With r2SCAN+D3(BJ), we obtain for the point defect Te(Br) (4-fold site) in Cs₂Li₃Br₅ [C2/m, No. 12] (1 of 15 replaced) (remark: doubtful: it includes the strain energy of another functional's geometry) a substitution energy of 3.24 eV.
Calculations on a (010) thin film of PtAg₃ (approx. thickness: 8 Å, orientation: {110} (parent cubic basis), substitution: Cu for outermost Ag) with DFT-PBEsol yield a work function of 4.80 eV.
With DFT-r2SCAN, we obtain for VFeNiZn₃ [I4/mmm, No. 139] (remark: doubtful) a formation energy of -0.06 eV/atom.
Calculations on the (10-10) surface of Sc3Zn4Si2 [P-62m] (22.2 Å film) with PET-OMat-S (machine-learned potential) yield a surface energy of 1.49 J/m2.
Calculations on In substituting for Pd (next to 6 Pd, 1 Pt and 5 Sb) in PtPd3Sb [C2/m] (1 in 18) with BEEF-vdW (remark: doubtful: it includes the strain energy of another functional's geometry) yield a substitution energy of 0.14 eV.
With rVV10, we obtain for In₂SeS [Pmn2₁, No. 31] a bulk modulus of 29 GPa.
With DFT-PBEsol, we obtain for Ga₅Al₃As₄Sb₄ [Cm, No. 8] a bulk modulus of 60 GPa.
Calculations on PtBi2 [Pnnm] with SevenNet-l3i5 (machine-learned potential) yield a lowest optical phonon at the zone centre (negative if imaginary) of 37.22 cm⁻¹.
With MVS, we obtain for the (0001) surface of CuZnAs [P-3m1] (21.6 Å film) a work function of 5.50 eV.
With DFT-HSE06, we obtain for the (110) face of Cs₃H₂F [I4/mmm, No. 139] (12.2 Å thin film) an ionization potential of 3.67 eV.
With HSEsol, we obtain for CdMo₁₁Ir₄ [Immm, No. 71] (closely spaced impurity pair) (remark: doubtful: it includes the strain energy of another functional's geometry) an interaction energy of the pair (negative for attraction) of -0.198 eV.
With DFT-r2SCAN, we obtain for CaPt₂AlSi [P4/nmm, No. 129] a lattice constant a of 4.163 Å and a lattice constant c of 10.35 Å.
Calculations on the neutral point defect V(Ni) in Mo₃Ni [Pm-3n, No. 223] (supercell size: 32 atoms) with HSEsol yield a density of states within about 0.4 eV of the Fermi level of 0.784 states/eV per atom.
Calculations on the point defect Cd(Pd) in SrPd₂GeP [I4mm, No. 107] (1 of 10 replaced) with PET-MAD-S 1.6 (machine-learned potential) yield a substitution energy of 1.11 eV.
With DFT-r2SCAN, we obtain for the neutral point defect V(Ra) in a sheet of RaGa₂Br₆ (supercell size: 36 atoms) a net spin moment of the cell of 2 μB and a largest spin moment on one atom of 0.091 μB.
With DFT-PBEsol, we obtain for MgGa5 [C2/m] a lattice constant a of 9.667 Å, a lattice constant b of 4.009 Å, a lattice constant c of 5.867 Å, a density of 5.785 g/cm³, a mean distance to the nearest neighbour of 2.856 Å and a β of the conventional cell of 109.7 °.